## the reaction CH3OH* → CH3O* + H* on Ir(111) precovered with 1.9 (MeCp) per nm², 1.61 nm² cell
harmonic transition-state theory on RPBE//rev-vdW-DF2 results
remark: any barrier to entering the layer is left out
log10 of the unblocked reaction probability per gas-surface encounter at 300 °C (no blocking by the layer): -11.4

## reaction MoCp(CO)2(NO)* → Mo(cyclo[CCHCHCHCH])(CO)2(NO)* + H* on Mo(321) precovered with 10.8 NH per nm², slab cell with a surface area of 1.67 nm²
harmonic transition-state theory on r²SCAN+rVV10//rev-vdW-DF2 results
remark: the same calculation in rev-vdW-DF2 missed its lab check on clean surfaces' barriers; the barrier may be far too high, as the path may not begin at the reactant's lowest pose; may be too fast, as any rise to the separated fragments isn't counted
log10 of the unblocked reaction probability per gas-surface encounter at 300 °C (no blocking by the layer): 0.0

## the reaction CH3OH* → CH3O* + H* on Ru(0001) precovered with 2.0 CH2CHCHCH2 per nm², 1.02 nm² cell
harmonic transition-state theory on rev-vdW-DF2 results
remark: this method missed its lab check on clean surfaces' barriers; any barrier to entering the layer is left out
log10 of the unblocked reaction probability per gas-surface encounter at 300 °C (no blocking by the layer): -1.9

## bond-breaking step CH₃CH(CH₃)OH* → CH₃CH(CH₃)O* + hydrogen adatom on rhodium (111) with a preadsorbed PF₃ density of 3.0 nm⁻², slab cell with a surface area of 1.01 nm²
harmonic transition-state theory on rev-vdW-DF2 results
remark: this method missed its lab check on clean surfaces' barriers; any barrier to entering the layer is left out; may be too fast, as any rise to the separated fragments isn't counted
log10 of the unblocked reaction probability per gas-surface encounter at 300 °C (no blocking by the layer): -1.6

## the reaction TaF5* → TaF4* + F* on Al-terminated Al3Ta(110) precovered with 17.2 H per nm², 1.4 nm² cell
harmonic transition-state theory on r²SCAN+rVV10//rev-vdW-DF2 results
remark: the same calculation in rev-vdW-DF2 missed its lab check on clean surfaces' barriers; the surface itself rearranges; the search may have missed a lower arrangement of the layer; may include a further rebuilding of the surface; any barrier to entering the layer is left out; may be too fast, as any rise to the separated fragments isn't counted
log10 of the unblocked reaction probability per gas-surface encounter at 300 °C (no blocking by the layer): 0.0

## dissociation of Si₂H₆* into SiH₃SiH₂* and H* on the Si-terminated (112) surface of tetragonal WSi₂ precovered with 14.5 Si/nm², slab cell with a surface area of 1.24 nm²
harmonic transition-state theory on RPBE//rev-vdW-DF2 results
remark: the surface itself rearranges; the layer rearranges into a lower form than its reference; the search may have missed a lower arrangement of the layer
log10 γ at 300 °C, γ = reaction probability per gas-surface collision: -7.7

## dissociation of adsorbed NbF₅ into NbF₄* and F* on Si-terminated NbSi₂(101̄2) bearing 6.5 CH₃ per nm², slab cell with a surface area of 1.53 nm²
harmonic transition-state theory on rev-vdW-DF2 results
remark: this method missed its lab check on clean surfaces' barriers; the surface itself rearranges; the layer rearranges into a higher form than its reference, and a lower one may exist; may include a further rebuilding of the surface; only an estimate, as no saddle converged; may be too fast, as any rise to the separated fragments isn't counted
log10 of the unblocked reaction probability per gas-surface encounter at 300 °C (no blocking by the layer): -11.6

## MoF₆* → MoF₅* + F* over Si-terminated tetragonal MoSi₂(112) in the presence of 6.5 CH₃ per nm², slab cell with a surface area of 1.24 nm²
harmonic transition-state theory on r²SCAN+rVV10//rev-vdW-DF2 results
remark: the same calculation in rev-vdW-DF2 missed its lab check on clean surfaces' barriers; the layer has a lower arrangement that the search missed; the saddle has no imaginary mode on a rigid slab; the surface itself rearranges; the layer rearranges into a higher form than its reference, and a lower one may exist; may include a further rebuilding of the surface; any barrier to entering the layer is left out; the saddle is mainly another motion than the bond's breaking; may be too fast, as any rise to the separated fragments isn't counted
log10 of the unblocked reaction probability per gas-surface encounter at 300 °C (no blocking by the layer): 0.0

## reaction Ni(iPr-amd)2* → Ni(iPr-amd)* + iPr-amd* on Ni/Si-terminated NiSi(111) precovered with 3.9 CH3 per nm², 1.54 nm² cell, iPr-amd: N,N'-diisopropylacetamidinate
harmonic transition-state theory on optB88-vdW//rev-vdW-DF2 results
remark: the same calculation in rev-vdW-DF2 missed its lab check on clean surfaces' barriers; the surface itself rearranges; the layer rearranges into a higher form than its reference, and a lower one may exist; a lower path may have been missed; any barrier to entering the layer is left out; may be too fast, as any rise to the separated fragments isn't counted
log10 of the unblocked reaction probability per gas-surface encounter at 300 °C (no blocking by the layer): -1.6